{"formula": "CuCeSrSeS2", "sg": "#63", "xc": "r²SCAN shifted to the HSE06 gap", "refractive index at 589 nm (along a)": 2.41, "refractive index at 589 nm (along b)": 2.30, "refractive index at 589 nm (along c)": 2.42}
{"formula": "Zr4PdPt", "sg": "P4/mcc", "xc": "r²SCAN", "field gradient Vzz (Zr) [×10²¹ V/m²]": 7.11, "field gradient's asymmetry (Zr)": 0.96, "quadrupole coupling size (Zr) [MHz]": 30.3, "highest NQR line (Zr) [MHz]": 8.06, "field gradient Vzz (Pd) [×10²¹ V/m²]": -5.63, "field gradient's asymmetry (Pd)": 0.00}
{"formula": "AlGaZn2Ca", "sg": "#44", "xc": "r²SCAN", "quadrupole coupling size (Ga) [MHz]": 10.3, "highest NQR line (Ga) [MHz]": 5.32, "field gradient Vzz (Al) [×10²¹ V/m²]": -1.23, "field gradient's asymmetry (Al)": 0.33, "quadrupole coupling size (Al) [MHz]": 4.35, "highest NQR line (Al) [MHz]": 1.28}
{"formula": "SnMnTl2I6", "sg": "#146", "xc": "r²SCAN+U+rVV10 shifted to the HSE06 gap", "refractive index at long wavelengths": 2.42, "electronic permittivity": 5.84, "refractive index at 589 nm": 2.65, "birefringence at long wavelengths": 0.064, "birefringence at 589 nm": 0.078, "onset of direct absorption at 1 per μm [eV]": 2.77}
{"formula": "Fe2PrGe2", "sg": "#139", "xc": "r²SCAN", "mean interband ε2 from 800 to 2500 nm": 27}
{"formula": "BaLaBi2S6", "sg": "P21/c", "xc": "r²SCAN+rVV10", "electron density of states mass [m_e]": 2.5, "effective density of conduction states at 300 K [per cm³]": 1e+20, "distance to the next conduction band [eV]": 0.00, "hole mass [m_e]": 1.2, "hole density of states mass [m_e]": 2.4, "effective density of valence states at 300 K [per cm³]": 9.1e+19}
{"formula": "ZnFeO5As", "sg": "#19", "xc": "r²SCAN+U", "mean Bader basin volume (Zn) [Å³]": 11.7, "mean Bader basin volume (Fe) [Å³]": 7.8, "mean Bader basin volume (As) [Å³]": 7.7, "mean Bader basin volume (O) [Å³]": 14.9}
{"formula": "RhCoTa", "sg": "#194", "xc": "r²SCAN", "volume [Å³/atom]": 13.8}
{"formula": "Sn2Al4Ca3", "sg": "#189", "xc": "r²SCAN", "elastic constant (C11) [GPa]": 91.3, "elastic constant (C12) [GPa]": 34.0, "elastic constant (C13) [GPa]": 34.9, "elastic constant (C33) [GPa]": 85.6, "elastic constant (C44) [GPa]": 38.4}
{"formula": "Pt9RuMn2", "sg": "#123", "xc": "r²SCAN", "mean Bader charge (Mn) [e]": 1.12, "mean Bader charge (Ru) [e]": 0.63, "mean Bader charge (Pt) [e]": -0.32}
{"formula": "CdTlNa2F8", "sg": "#47", "xc": "r²SCAN", "mean Bader basin volume (Na) [Å³]": 7.8, "mean Bader basin volume (Tl) [Å³]": 14.1, "mean Bader basin volume (Cd) [Å³]": 13.1, "mean Bader basin volume (F) [Å³]": 13.8}
{"formula": "HgAs2Cl6", "sg": "#15", "xc": "r²SCAN+rVV10", "volume [Å³/atom]": 28.5}
{"formula": "WPd2Au", "sg": "R-3m", "xc": "r²SCAN", "interband ε2 (3 eV)": 16, "interband ε2 (5 eV)": 7.7}
{"formula": "Pb3I2O6Cl4", "sg": "#15", "xc": "r²SCAN", "energy above hull [meV/atom]": 0.0, "cohesive energy [eV/atom]": 3.14, "density [g/cm³]": 6.04, "formation energy with spin-orbit coupling [eV/atom]": -0.844}
{"formula": "UTc2Cu", "sg": "P4/mmm", "xc": "r²SCAN", "states at Fermi level with spin-orbit coupling [per eV per atom]": 0.84}
{"formula": "Ca7H12I2", "sg": "#174", "xc": "r²SCAN", "energy of formation [eV/atom]": -0.80}
{"formula": "C18H13BrN2O", "sg": "P-1", "xc": "r²SCAN+rVV10", "mean electron mass [m_e]": 6.20}
{"formula": "AuHf4C2", "sg": "#63", "xc": "r²SCAN", "nearest neighbours (Hf–C) [Å]": 2.27, "nearest neighbours (Hf–Au) [Å]": 2.72}
{"formula": "Al6Ag12Mg", "sg": "#148", "xc": "r²SCAN", "interband ε2 (3 eV)": 9.0, "interband ε2 (5 eV)": 3.8}
{"formula": "Ga2Pd2Sr", "sg": "#129", "xc": "r²SCAN", "interband ε2 (3 eV)": 5.0, "interband ε2 (5 eV)": 4.3}
{"formula": "ZnPd2Zr3", "sg": "#123", "xc": "r²SCAN", "mean Bader charge (Zr) [e]": 1.35, "mean Bader charge (Pd) [e]": -1.52, "mean Bader charge (Zn) [e]": -1.02}
{"formula": "ZnY8", "sg": "#139", "xc": "r²SCAN", "field gradient Vzz (Zn) [×10²¹ V/m²]": -0.81, "field gradient's asymmetry (Zn)": 0.24, "quadrupole coupling size (Zn) [MHz]": 2.38, "highest NQR line (Zn) [MHz]": 0.706}
{"formula": "LiRbSiH6", "sg": "#149", "xc": "r²SCAN", "nearest neighbours (Si–H) [Å]": 1.60, "nearest neighbours (Li–H) [Å]": 1.92, "nearest neighbours (Rb–H) [Å]": 2.68}
{"formula": "CoLa3O7", "sg": "#63", "xc": "HSE", "computed least direct gap [eV]": 0.47}